DFT results

Within optB88-vdW, neutral palladium on the copper site (Pd_Cu) in Au2 Cu1 Pd5 (space group Pbam, no. 55) (32-atom simulation cell) is found to have a DOS within ~0.4 eV of EF of 1.115 states/eV per atom.